DFT results

Fe2Co2Pd [I4/mmm] by EAM (force field) -> softest optical mode frequency at q = 0 (negative if unstable) 138.1 cm-1
Ca$_{2}$NiC$_{2}$ [P$\bar{3}$m1] by r²SCAN -> softest optical mode frequency at q = 0 (negative if unstable) 46.20 cm-1